Simulation summary

SrTiO3/NaTaO3 on NaTaO3(001) by a dielectric-dependent hybrid+SOC => ΔE<sub>v</sub> (first layer relative to the second layer) 0.643 eV, calculated bandgap of the first layer 3.49 eV, calculated bandgap of the second layer 4.48 eV